DFT results

Formula, Symmetry, System, Method, Result
monoclinic HfVSnS₆, #8, -, r²SCAN+rVV10, mean atomic volume 21.3 Å³/atom
(112̄0) trigonal U₂PN₂ surface, #164, 7.5 Å film, GGA-PBEsol, net magnetic moment μ 0.45 μB per atom
monoclinic W₄Te₃S₅, #8, -, rVV10, bulk modulus K 49 GPa
tetragonal Au₂In₃Sb, #115, "lead-for-indium substitution (site 3 of 3), 8.33% Pb", r²SCAN+SOC, density of states within about 0.4 eV of the Fermi energy 0.338 states/eV per atom